DFT results

[r²SCAN] Li3Y3Te2O12 (space group Ia-3d): average volume per atom = 11.6 Å^3/atom
[r²SCAN] Co5Ni2Pt5 (space group No. 11), (010) face: work function Φ = 5.04 eV